Relaxed structures from a DFT study of interstitial Ge near the interface of HfO2/SiO2 on Si0.75Ge0.25(001) strained to Si

They can include metastable forms and reference structures, such as a clean host or a free molecule. Learned potentials proposed many of the starting structures, and made any amorphous part.

A periodic cell (Ge23H4Hf33O130Si100, charge +1, net moment 1 μB), relaxed in r2SCAN:
290
Lattice="10.8885 0 0 0 10.8885 0 1.0626 -0.3853 38.1647" pbc="T T T"
O 2.789 2.771 0.081
O 8.342 8.19 0.111
Si 9.526 9.312 0.186
Si 1.552 1.746 0.325
Si 3.986 3.866 0.277
Si 2.008 7.04 0.287
Si 4.058 9.403 0.282
Si 7.2 7.103 0.418
Si 7.487 1.767 0.499
Si 9.135 3.544 0.499
Ge 2.784 0.048 1.538
Si 0.259 8.141 1.486
Si 8.53 0.04 1.655
Si 5.616 2.686 1.667
Si 3.042 5.499 1.677
Ge 5.572 8.228 1.666
Ge 0.066 2.745 1.809
Ge 8.291 5.407 1.754
Si 4.239 1.314 2.992
Ge 1.54 4.209 3.033
Si 9.82 6.828 2.976
Si 1.508 9.511 2.987
Ge 7.026 9.628 3.001
Si 6.884 4.068 3.143
Si 4.332 6.803 3.117
Si 9.754 1.288 3.201
Si 5.601 0.021 4.413
Ge 2.912 2.729 4.39
Si 8.328 2.702 4.444
Si 2.903 8.192 4.382
Ge 8.387 8.158 4.375
Si 0.173 5.499 4.453
Si 5.633 5.468 4.526
Si 0.247 10.832 4.488
Si 1.57 1.357 5.828
Si 6.954 1.368 5.778
Si 4.246 4.1 5.804
Si 9.707 4.091 5.799
Si 7.027 6.817 5.841
Si 1.546 6.851 5.765
Si 4.27 9.53 5.797
Si 9.731 9.516 5.798
Si 2.952 0.034 7.187
Ge 8.338 -0.002 7.154
Ge 5.596 2.718 7.17
Si 11.077 2.726 7.175
Ge 2.884 5.476 7.173
Si 8.391 5.466 7.195
Ge 11.058 8.143 7.191
Si 5.643 8.18 7.187
Si 9.718 1.365 8.543
Si 4.277 1.365 8.605
Si 1.525 4.098 8.562
Ge 6.984 4.115 8.565
Si 4.297 6.809 8.562
Si 9.71 6.793 8.617
Si 6.993 9.527 8.578
Ge 1.556 9.561 8.563
Si 5.676 0.022 9.949
Si 11.02 -0.003 9.926
Si 2.931 2.788 9.916
Ge 8.344 2.693 9.969
Si 11.08 5.44 9.966
Si 5.614 5.463 9.963
Ge 2.949 8.168 9.973
Si 8.347 8.178 9.96
Si 1.537 1.39 11.147
Si 9.688 4.106 11.303
Si 1.547 6.799 11.341
Si 6.969 6.824 11.304
Si 4.359 9.555 11.304
Si 6.987 1.334 11.413
Si 4.292 4.106 11.374
Si 9.681 9.538 11.369
Ge 2.944 0.1 12.522
Ge 11.042 2.651 12.562
Si 2.962 5.527 12.718
Ge 8.319 5.468 12.709
Si 11.083 8.174 12.695
Si 8.322 -0.032 12.815
Si 5.646 2.723 12.776
Ge 5.669 8.186 12.765
Ge 1.55 4.064 13.898
Si 1.633 9.588 13.889
Si 4.274 1.321 14.091
Si 9.756 1.31 14.081
Si 9.731 6.842 14.09
Si 6.969 4.093 14.175
Si 4.223 6.903 14.199
Ge 7.021 9.516 14.367
Si 2.629 2.495 15.245
Si 10.907 5.205 15.246
Si 0.533 0.167 15.316
Si 8.698 2.959 15.334
Si 3.244 8.759 15.368
Si 5.04 10.409 15.418
Si 5.825 5.75 15.461
Si 8.242 7.825 15.641
O 1.557 1.367 15.751
O 9.804 4.094 15.805
O 7.053 6.739 15.891
H 0.792 5.816 16.346
O 3.062 3.302 16.582
O 8.165 2.182 16.667
O 11.174 10.231 16.715
H 5.28 -0.044 16.824
O 2.457 8.633 16.832
O 5.098 5.406 16.877
O 8.89 8.066 17.13
Si 1.262 9.35 17.692
O 6.47 3.552 18.041
Si 2.589 3.372 18.129
Si 7.85 2.711 18.167
O 1.062 3.964 18.232
O 10.023 5.895 18.156
Si 5.306 4.648 18.283
Si 9.777 7.483 18.371
O 11.208 8.236 18.39
O 2.683 1.889 18.738
O 9.222 3.454 18.656
O 3.821 4.211 18.801
Si 10.498 4.478 18.81
O 1.954 10.255 18.839
O 7.433 1.497 19.122
O 5.944 5.575 19.448
Si 2.062 0.749 19.682
O 8.992 7.721 19.796
O 0.561 1.275 20.042
O 6.663 10.063 20.134
Si 7.527 0.539 20.407
O 10.726 4.73 20.379
O 9.124 0.252 20.585
O 2.924 0.561 21.03
Si 6.384 5.183 20.96
Si 10.384 1.027 21.206
O 7.829 4.527 21.229
Si 9.192 7.983 21.388
Hf 5.997 8.793 21.465
O 5.283 4.148 21.587
O 6.38 6.654 21.667
O 10.364 8.948 21.736
O 7.074 1.204 21.8
O 3.25 5.748 21.816
Hf 9.712 4.457 21.984
O 4.146 8.223 22.045
O 10.024 2.41 22.052
O 9.322 6.574 22.244
O 7.852 8.565 22.214
O 2.849 3.133 22.317
Si 3.887 4.355 22.343
O 1.547 7.689 22.302
O 11.039 0.274 22.487
Si 3.01 7.174 22.524
O 5.389 10.27 22.728
Hf 3.145 1.025 22.938
O 11.288 4.807 23.298
Hf 0.691 9.227 23.273
O 2.581 9.948 23.444
Hf 7.576 6.628 23.489
Hf 6.575 0.842 23.685
O 4.9 1.951 23.734
O 1.587 1.806 23.886
O 3.838 4.588 24.002
O 6.465 4.997 23.975
Hf 10.431 1.533 24.104
O 8.856 4.855 24.106
O 8.405 1.975 24.159
O 3.34 7.194 24.2
O 5.875 7.604 24.198
Hf 1.842 3.821 24.321
Hf 4.436 9.182 24.274
O 11.458 7.822 24.811
Hf 10.427 6.026 24.881
O 8.726 7.446 24.94
O 10.632 10.596 24.885
O 6.216 10.138 25.043
Hf 5.034 5.913 25.136
O 3.713 0.331 25.21
Hf 7.501 3.598 25.164
O 10.995 3.066 25.408
O 1.375 5.472 25.618
O 6.577 1.662 25.699
Hf 4.538 2.194 25.866
O 2.712 3.005 26.052
O 5.585 4.004 26.09
Hf 2.151 7.31 26.156
O 3.71 8.764 26.178
O 6.696 6.265 26.477
O 3.756 6.016 26.663
O 8.601 9.761 26.674
O 9.786 5.987 26.759
Hf 6.818 -0.252 26.902
Hf 8.295 7.578 26.93
Hf 10.52 10.414 26.933
O 1.452 0.77 27.006
O 1.276 9.113 27.017
Hf 3.019 10.469 27.046
O 7.992 3.748 27.06
O 9.922 1.446 27.184
Hf 0.936 2.711 27.298
O 4.683 0.891 27.507
O 6.492 8.808 27.706
Hf 6.504 4.909 28.041
O 1.931 6.89 28.22
O 9.972 7.935 28.171
O 7.262 1.123 28.343
O 10.387 3.905 28.354
Hf 8.872 2.488 28.519
O 2.236 3.785 28.473
O 4.897 3.664 28.617
Hf 3.375 5.467 28.64
O 8.023 6.158 28.701
Hf 9.956 5.85 28.891
O 5.22 6.384 29.002
O 2.773 9.703 29.009
O 10.617 10.326 29.025
Hf 0.834 8.506 29.117
Hf 5.592 1.87 29.347
O 0.923 1.861 29.507
Hf 5.771 8.321 29.534
O 7.291 3.455 29.556
O 5.402 10.47 29.808
O 3.728 1.495 30.059
Hf 2.359 2.962 30.346
O 11.063 6.939 30.272
O 9.271 1.873 30.426
O 2.903 5.111 30.535
O 7.397 8.204 30.508
Hf 10.898 0.485 30.727
Hf 3.597 10.347 30.661
O 9.534 4.66 30.888
O 4.407 8.458 31.044
O 0.94 9.359 31.03
O 5.854 2.485 31.399
Hf 7.929 3.228 31.53
O 1.944 0.849 31.759
O 1.057 3.687 31.804
Si 10.578 4.505 32.098
Si 7.721 8.414 32.073
O 3.505 3.377 32.225
O 7.082 4.917 32.224
Hf 11.175 7.869 32.27
O 9.887 0.086 32.431
O 2.396 7.206 32.416
O 9.181 7.861 32.371
O 7.459 9.96 32.448
Hf 2.511 5.177 32.597
Si 4.83 2.589 32.665
O 7.817 1.71 32.8
O 11.231 5.813 32.777
O 6.511 7.595 32.891
O 3.217 9.83 32.856
Si 8.412 0.243 33.063
Si 2.742 0.464 33.141
O 4.252 1.118 33.069
O 4.738 5.94 33.092
Hf 4.06 7.948 33.097
O 9.762 3.594 33.211
Si 6.383 5.946 33.212
O 5.432 3.301 34.014
O 11.263 8.743 34.068
O 1.908 0.759 34.462
O 2.446 5.177 34.571
O 7.219 5.862 34.632
O 8.261 0.042 34.693
Si 9.984 3.427 34.854
O 3.445 7.591 34.976
O 11.505 2.883 35.216
O 8.804 2.485 35.4
O 9.638 4.908 35.429
O 9.318 7.51 35.359
O 3.474 2.502 35.503
Si 5.093 2.757 35.521
Si 8.547 6.113 35.526
Si 10.828 8.171 35.494
Si 1.935 1.936 35.579
Si 2.464 6.43 35.584
Si 7.819 1.217 35.7
O 6.206 1.561 35.695
O 11.852 6.986 35.887
O 5.394 3.764 36.798
O 10.864 9.236 36.759
O 1.81 1.253 37.049
O 2.858 5.841 37.061
O 7.913 6.095 37.064
O 8.15 0.741 37.209
H 5.783 9.589 37.245
H 10.72 3.58 37.352
Ge 7.625 4.086 37.974
O 4.047 7.88 37.983

A periodic cell (Ge23H4Hf33O130Si100, charge +2), relaxed in r2SCAN:
290
Lattice="10.8885 0 0 0 10.8885 0 1.0626 -0.3853 38.1647" pbc="T T T"
O 2.999 2.992 0.01
O 8.322 8.187 0.151
Si 9.489 9.325 0.202
Si 1.775 1.942 0.265
Si 4.047 9.419 0.277
Si 7.278 6.98 0.383
Si 1.949 7.074 0.368
Si 7.487 1.872 0.53
Si 9.169 3.613 0.5
Si 4.157 4.062 0.586
Ge 2.895 0.175 1.548
Si 0.216 8.186 1.565
Ge 5.589 8.177 1.604
Si 8.507 0.1 1.662
Ge 0.133 2.801 1.744
Si 5.716 2.813 1.809
Ge 8.345 5.416 1.792
Si 2.957 5.572 1.896
Si 4.311 1.406 3.037
Si 9.8 6.843 3.022
Si 1.546 9.614 2.959
Ge 7.002 9.635 2.963
Ge 1.47 4.243 3.132
Si 9.802 1.349 3.163
Si 6.968 4.161 3.239
Si 4.339 6.899 3.185
Si 5.62 0.048 4.446
Ge 2.925 2.78 4.447
Ge 8.381 8.211 4.407
Si 2.919 8.305 4.42
Si 0.272 0.011 4.491
Si 8.399 2.76 4.484
Si 5.655 5.542 4.58
Si 0.139 5.559 4.559
Si 7 1.402 5.774
Si 4.267 4.16 5.83
Si 1.575 6.915 5.78
Si 4.284 9.598 5.85
Si 9.751 9.573 5.791
Si 1.581 1.406 5.862
Si 9.717 4.135 5.885
Si 7.036 6.885 5.891
Ge 8.365 0.043 7.191
Si 2.963 0.093 7.24
Si 0.216 2.773 7.238
Ge 5.627 2.756 7.189
Ge 2.905 5.533 7.217
Si 5.652 8.238 7.243
Ge 11.069 8.2 7.219
Si 8.386 5.519 7.256
Si 4.299 1.422 8.632
Si 9.735 1.407 8.578
Si 1.551 4.151 8.601
Ge 6.986 4.158 8.601
Si 9.725 6.848 8.643
Si 4.316 6.856 8.6
Ge 1.567 9.608 8.592
Si 7.013 9.58 8.611
Si 11.03 0.037 9.981
Si 5.691 0.072 9.987
Ge 8.351 2.732 10.02
Si 2.955 2.84 9.96
Si 5.62 5.502 10.024
Si 11.095 5.491 10.001
Ge 2.954 8.21 10.021
Si 8.361 8.225 10
Si 1.558 1.432 11.172
Si 9.701 4.153 11.324
Si 6.987 6.867 11.334
Si 4.376 9.593 11.326
Si 4.302 4.144 11.425
Si 1.555 6.841 11.378
Si 9.688 9.576 11.41
Si 6.993 1.374 11.454
Ge 2.954 0.137 12.572
Ge 11.056 2.689 12.607
Si 11.086 8.207 12.741
Si 5.654 2.76 12.829
Ge 8.329 5.503 12.761
Si 2.963 5.564 12.763
Ge 5.682 8.225 12.813
Si 8.324 0.002 12.859
Ge 1.549 4.108 13.935
Si 1.642 9.617 13.914
Si 9.765 1.341 14.103
Si 4.283 1.354 14.134
Si 9.739 6.873 14.131
Si 6.98 4.128 14.21
Si 4.225 6.941 14.225
Ge 7.022 9.557 14.409
Si 2.621 2.528 15.289
Si 10.916 5.24 15.31
Si 0.534 0.187 15.356
Si 8.706 2.984 15.378
Si 3.243 8.787 15.409
Si 5.821 5.777 15.507
Si 5.044 10.449 15.476
Si 8.242 7.853 15.686
O 1.549 1.395 15.771
O 9.813 4.118 15.829
O 7.045 6.775 15.908
H 0.811 5.853 16.399
O 3.05 3.34 16.609
O 8.154 2.188 16.678
O 11.17 10.229 16.728
O 2.441 8.627 16.846
H 5.296 -0.009 16.879
O 5.08 5.423 16.899
O 8.89 8.093 17.158
Si 1.251 9.347 17.724
O 6.439 3.543 18.021
O 10.003 5.898 18.149
Si 7.823 2.711 18.189
Si 2.567 3.389 18.165
O 1.037 3.972 18.233
Si 5.291 4.649 18.308
Si 9.765 7.482 18.405
O 11.2 8.231 18.406
O 2.668 1.894 18.734
O 9.196 3.463 18.653
O 3.802 4.228 18.823
Si 10.472 4.485 18.831
O 1.959 10.263 18.835
O 7.401 1.484 19.116
O 5.953 5.572 19.449
Si 2.057 0.754 19.694
O 8.965 7.716 19.805
O 11.442 1.269 20.036
O 6.654 10.038 20.12
Si 7.514 0.514 20.4
O 10.71 4.744 20.386
O 9.118 0.248 20.548
O 2.931 0.549 21.02
Si 6.386 5.173 20.97
Si 10.369 1.017 21.199
O 7.824 4.5 21.209
Si 9.173 7.978 21.402
Hf 5.98 8.779 21.471
O 5.273 4.136 21.567
O 6.389 6.647 21.662
O 10.359 8.934 21.716
O 7.068 1.178 21.789
O 3.236 5.727 21.799
O 10.014 2.402 22.037
Hf 9.695 4.443 22.001
O 4.129 8.196 22.005
O 9.298 6.563 22.237
O 7.841 8.57 22.225
O 2.841 3.11 22.295
Si 3.875 4.335 22.325
O 1.529 7.662 22.292
O 11.017 0.256 22.474
Si 2.995 7.154 22.508
O 5.359 10.257 22.718
Hf 3.138 1 22.939
O 11.286 4.803 23.283
Hf 0.678 9.203 23.269
O 2.565 9.921 23.419
Hf 7.567 6.628 23.501
Hf 6.567 0.813 23.678
O 4.89 1.931 23.712
O 1.575 1.785 23.867
O 6.457 4.988 23.941
O 3.828 4.567 23.982
Hf 10.421 1.505 24.104
O 8.398 1.947 24.136
O 8.851 4.839 24.089
O 3.334 7.179 24.184
O 5.859 7.597 24.179
Hf 1.832 3.803 24.301
Hf 4.412 9.168 24.273
O 11.461 7.799 24.808
Hf 10.428 6.005 24.879
O 8.742 7.433 24.931
O 10.636 10.564 24.866
O 6.212 10.108 25.023
Hf 7.485 3.575 25.13
Hf 5.021 5.893 25.113
O 3.698 0.298 25.183
O 10.986 3.059 25.381
O 1.378 5.449 25.609
O 6.563 1.638 25.67
Hf 4.523 2.172 25.825
O 2.701 2.982 26.026
O 5.576 3.98 26.045
Hf 2.149 7.283 26.161
O 3.707 8.744 26.179
O 6.703 6.241 26.433
O 8.607 9.733 26.648
O 3.761 5.995 26.656
O 9.787 5.962 26.753
Hf 8.301 7.554 26.921
Hf 10.522 10.393 26.922
Hf 6.82 10.585 26.88
O 1.451 0.749 26.984
O 7.993 3.732 27.013
O 1.273 9.087 27.019
O 9.919 1.428 27.128
Hf 3.004 10.437 27.059
Hf 0.924 2.691 27.269
O 4.675 0.857 27.458
O 6.523 8.755 27.692
Hf 6.502 4.895 28.002
O 1.937 6.871 28.223
O 9.964 7.9 28.175
O 7.266 1.097 28.283
O 10.375 3.881 28.328
O 2.215 3.768 28.449
Hf 8.869 2.465 28.476
O 4.88 3.654 28.547
Hf 3.375 5.441 28.64
O 8.005 6.156 28.684
Hf 9.94 5.817 28.889
O 5.225 6.357 28.996
O 2.738 9.699 29.037
O 10.593 10.3 28.999
Hf 11.697 8.475 29.126
Hf 5.57 1.848 29.214
O 0.87 1.826 29.476
O 7.294 3.461 29.479
Hf 5.827 8.277 29.535
O 5.415 10.411 29.722
O 3.706 1.457 29.979
Hf 2.32 2.907 30.297
O 11.057 6.88 30.27
O 9.229 1.832 30.386
O 2.912 5.058 30.535
O 7.443 8.225 30.54
Hf 10.842 0.445 30.72
Hf 3.659 10.327 30.651
O 9.531 4.608 30.873
O 4.463 8.44 31.049
O 11.703 9.303 31.037
O 5.867 2.351 31.206
Hf 7.901 3.19 31.47
O 1.861 0.777 31.716
O 1.056 3.629 31.785
Si 10.577 4.446 32.08
Si 7.732 8.389 32.119
O 3.482 3.25 32.153
O 7.088 4.879 32.198
Hf 11.169 7.798 32.283
Si 4.798 2.378 32.42
O 2.42 7.107 32.394
O 9.181 7.81 32.432
O 9.863 0.097 32.472
Hf 2.527 5.087 32.597
O 7.461 9.918 32.553
O 4.215 0.884 32.749
O 7.793 1.702 32.753
O 11.244 5.743 32.765
O 3.081 9.686 32.832
O 6.5 7.548 32.886
Si 2.668 0.337 33.068
Si 8.386 0.258 33.105
O 4.764 5.863 33.115
Hf 4.073 7.875 33.068
O 9.783 3.528 33.198
Si 6.417 5.897 33.217
O 5.543 2.997 33.681
O 11.303 8.664 34.097
O 1.979 0.725 34.446
O 2.43 5.181 34.592
O 7.346 5.86 34.592
O 8.174 0.165 34.745
Si 10.056 3.423 34.831
O 3.503 7.563 34.989
Si 5.132 2.922 35.234
O 11.569 2.854 35.181
O 3.541 2.544 35.318
O 9.801 4.93 35.361
Si 2.034 1.959 35.5
O 8.865 2.563 35.479
Si 8.644 6.052 35.541
O 9.37 7.484 35.458
Si 10.873 8.145 35.542
Si 2.51 6.428 35.603
Si 7.799 1.365 35.753
O 6.233 1.864 35.834
O 5.329 4.41 35.755
O 1.045 7.011 36.01
O 10.875 9.244 36.792
O 2.015 1.365 37.022
Ge 5.573 5.528 37.114
O 2.968 5.86 37.111
O 8.037 5.892 37.086
H 5.715 9.516 37.177
O 8.096 0.85 37.263
H 10.696 3.709 37.35
O 3.862 8.026 38.138

A periodic cell (Ge23H4Hf33O130Si100, charge +2), relaxed in r2SCAN:
290
Lattice="10.8885 0 0 0 10.8885 0 1.0626 -0.3853 38.1647" pbc="T T T"
Si 1.53 2.052 0.171
O 8.247 8.221 0.185
Si 9.451 9.304 0.199
Si 4.039 9.51 0.257
Si 7.132 7.017 0.4
Si 7.45 1.935 0.529
Si 9.104 3.707 0.491
Si 2.043 7.111 0.465
Ge 5.025 5.041 0.769
Ge 2.851 0.336 1.437
Si 8.518 0.17 1.64
Si 0.231 8.235 1.551
Ge 5.578 8.342 1.655
Ge 10.928 2.892 1.772
Si 5.703 2.956 1.768
Ge 8.31 5.519 1.796
Si 3.063 5.691 2.008
Si 1.55 9.736 2.916
Si 4.29 1.53 2.962
Si 9.816 6.898 3.015
Ge 7.015 9.762 2.98
Ge 1.498 4.304 3.099
Si 9.766 1.42 3.188
Si 6.995 4.21 3.26
Si 4.338 7.097 3.277
Si 5.614 0.191 4.418
Ge 2.93 2.854 4.44
Ge 8.394 8.294 4.392
Si 0.273 0.094 4.482
Si 8.413 2.847 4.529
Si 0.179 5.633 4.543
Si 2.903 8.486 4.468
Si 5.672 5.637 4.569
Si 6.988 1.504 5.79
Si 4.272 4.256 5.815
Si 1.58 7.023 5.776
Si 9.755 9.652 5.786
Si 1.586 1.487 5.861
Si 9.751 4.227 5.894
Si 7.051 6.971 5.888
Si 4.298 9.75 5.866
Ge 8.361 0.124 7.185
Si 0.231 2.855 7.246
Ge 5.618 2.857 7.199
Ge 2.91 5.627 7.207
Si 5.661 8.337 7.229
Ge 11.067 8.285 7.226
Si 2.966 0.203 7.266
Si 8.403 5.607 7.256
Si 9.738 1.485 8.573
Si 1.565 4.238 8.601
Ge 6.995 4.247 8.601
Si 4.326 6.946 8.589
Ge 1.573 9.69 8.595
Si 7.02 9.66 8.614
Si 4.303 1.522 8.653
Si 9.731 6.931 8.653
Si 11.03 0.115 9.983
Si 5.695 0.15 9.989
Ge 8.354 2.808 10.019
Si 2.959 2.932 9.975
Si 5.625 5.588 10.021
Si 11.101 5.567 10.003
Ge 2.959 8.285 10.022
Si 8.363 8.304 10.006
Si 1.562 1.51 11.172
Si 9.709 4.223 11.325
Si 6.993 6.942 11.34
Si 4.385 9.663 11.328
Si 4.312 4.228 11.432
Si 1.562 6.911 11.382
Si 9.692 9.65 11.415
Si 7 1.447 11.457
Ge 2.956 0.205 12.566
Ge 11.059 2.758 12.612
Si 11.087 8.272 12.743
Si 5.658 2.829 12.83
Si 2.966 5.633 12.772
Ge 8.333 5.569 12.762
Ge 5.686 8.293 12.822
Si 8.326 0.07 12.865
Ge 1.556 4.169 13.947
Si 1.65 9.678 13.909
Si 4.287 1.414 14.131
Si 9.773 1.401 14.105
Si 9.745 6.932 14.139
Si 6.99 4.187 14.211
Si 4.235 6.998 14.233
Ge 7.029 9.62 14.421
Si 2.624 2.575 15.29
Si 10.917 5.295 15.319
Si 0.537 0.237 15.356
Si 8.711 3.037 15.381
Si 3.247 8.84 15.403
Si 5.827 5.824 15.512
Si 5.043 10.51 15.479
Si 8.244 7.905 15.695
O 1.551 1.444 15.779
O 9.815 4.172 15.841
O 7.042 6.833 15.917
H 0.808 5.906 16.412
O 3.062 3.368 16.621
O 8.155 2.226 16.673
O 11.169 10.268 16.724
O 2.432 8.652 16.83
H 5.286 0.059 16.881
O 5.105 5.442 16.908
O 8.891 8.12 17.174
Si 1.249 9.375 17.711
O 6.427 3.532 18.049
Si 7.825 2.718 18.193
Si 2.571 3.413 18.172
O 1.038 3.989 18.236
O 10.015 5.921 18.166
Si 5.295 4.66 18.313
Si 9.769 7.505 18.413
O 11.198 8.267 18.41
O 9.192 3.483 18.657
O 2.677 1.924 18.754
O 3.801 4.26 18.832
Si 10.473 4.498 18.834
O 1.975 10.284 18.817
O 7.432 1.475 19.115
O 5.965 5.573 19.461
Si 2.069 0.764 19.69
O 8.969 7.718 19.819
O 0.562 1.262 20.041
O 6.666 10.023 20.118
Si 7.527 0.498 20.397
O 10.713 4.734 20.394
O 9.129 0.22 20.558
O 2.943 0.534 21.015
Si 6.391 5.149 20.975
Si 10.383 0.991 21.202
O 7.829 4.472 21.217
Si 9.171 7.953 21.419
Hf 5.991 8.752 21.46
O 5.28 4.106 21.567
O 6.392 6.616 21.683
O 10.357 8.903 21.748
O 7.074 1.155 21.79
O 3.243 5.693 21.806
O 10.022 2.371 22.048
Hf 9.701 4.413 22.004
O 4.149 8.159 22.04
O 9.296 6.533 22.246
O 7.837 8.544 22.238
O 2.847 3.076 22.301
Si 3.883 4.301 22.328
O 1.543 7.632 22.296
O 11.039 0.225 22.472
Si 3.005 7.117 22.521
O 5.372 10.219 22.719
Hf 3.146 0.961 22.936
O 11.294 4.766 23.29
Hf 0.691 9.167 23.28
O 2.58 9.888 23.423
Hf 7.567 6.582 23.513
Hf 6.577 0.773 23.677
O 4.894 1.884 23.721
O 1.588 1.745 23.874
O 3.838 4.528 23.987
O 6.464 4.938 23.956
Hf 10.431 1.465 24.101
O 8.407 1.903 24.144
O 8.857 4.796 24.096
O 3.336 7.132 24.198
O 5.867 7.543 24.215
Hf 1.844 3.761 24.303
Hf 4.426 9.121 24.275
O 11.471 7.754 24.816
Hf 10.435 5.96 24.885
O 8.748 7.384 24.942
O 10.646 10.523 24.869
O 6.23 10.06 25.02
Hf 7.497 3.527 25.144
Hf 5.029 5.84 25.131
O 3.712 0.243 25.202
O 10.993 3.012 25.384
O 1.384 5.4 25.619
O 6.572 1.587 25.676
Hf 4.532 2.115 25.837
O 2.711 2.933 26.029
O 5.585 3.924 26.062
Hf 2.158 7.231 26.169
O 3.717 8.69 26.185
O 6.715 6.175 26.452
O 3.766 5.937 26.673
O 8.625 9.673 26.659
O 9.791 5.902 26.76
Hf 8.311 7.49 26.93
Hf 10.537 10.341 26.923
Hf 6.837 10.527 26.878
O 1.465 0.694 26.991
O 8 3.666 27.033
O 1.28 9.029 27.031
O 9.93 1.373 27.137
Hf 3.018 10.38 27.068
Hf 0.929 2.635 27.264
O 4.689 0.799 27.473
O 6.536 8.694 27.692
Hf 6.509 4.826 28.017
O 1.943 6.81 28.234
O 9.968 7.826 28.2
O 7.28 1.033 28.289
O 10.386 3.818 28.332
Hf 8.881 2.402 28.493
O 2.223 3.699 28.454
O 4.885 3.587 28.565
Hf 3.376 5.378 28.652
O 8.007 6.088 28.7
Hf 9.944 5.749 28.903
O 5.23 6.287 29.009
O 2.742 9.628 29.048
O 10.598 10.231 29.006
Hf 11.698 8.404 29.138
Hf 5.585 1.784 29.226
O 0.861 1.754 29.482
O 7.294 3.378 29.501
Hf 5.859 8.202 29.534
O 5.436 10.334 29.728
O 3.718 1.383 29.987
Hf 2.315 2.825 30.293
O 11.074 6.799 30.287
O 9.23 1.757 30.407
O 2.892 4.989 30.548
O 7.475 8.153 30.544
Hf 3.678 10.249 30.646
Hf 10.84 0.366 30.729
O 9.537 4.545 30.859
O 4.485 8.35 31.039
O 11.69 9.221 31.054
O 5.866 2.267 31.235
Hf 7.909 3.098 31.496
O 1.875 0.677 31.688
O 1.043 3.529 31.796
O 3.47 3.175 32.136
Si 10.572 4.366 32.073
Si 7.748 8.309 32.126
O 7.091 4.789 32.197
Hf 11.186 7.708 32.3
Si 4.78 2.308 32.43
O 2.445 7.011 32.409
O 9.858 0.018 32.488
O 9.201 7.748 32.461
Hf 2.521 4.998 32.6
O 7.457 9.831 32.567
O 4.185 0.826 32.801
O 7.769 1.605 32.782
O 11.261 5.644 32.78
O 3.114 9.592 32.808
O 6.51 7.457 32.871
Hf 4.114 7.78 33.042
Si 2.642 0.224 33.058
Si 8.382 0.166 33.128
O 4.777 5.768 33.115
O 9.715 3.472 33.167
Si 6.431 5.808 33.221
O 5.473 2.976 33.711
O 11.446 8.481 34.136
O 1.804 0.515 34.381
O 2.486 5.062 34.633
O 7.33 5.771 34.599
O 8.177 0.054 34.77
Si 9.955 3.335 34.809
O 3.607 7.456 35.004
O 11.461 2.717 35.112
O 3.418 2.22 35.212
Si 4.991 2.672 35.209
Si 1.866 1.744 35.438
O 8.732 2.498 35.422
O 9.741 4.823 35.39
O 9.488 7.353 35.422
Si 8.62 5.997 35.572
Si 2.629 6.325 35.602
Si 10.98 7.999 35.586
Si 7.735 1.259 35.748
O 6.128 1.646 35.768
O 4.97 4.082 35.986
O 1.208 6.909 36.138
O 10.923 9.135 36.79
O 1.794 1.2 36.972
O 7.99 6.012 37.066
O 3.216 5.683 37.175
H 5.72 9.585 37.153
O 8.04 0.857 37.284
H 10.711 3.739 37.347
Si 4.348 4.292 37.464
O 3.427 3.004 37.873
O 3.99 7.964 38.05
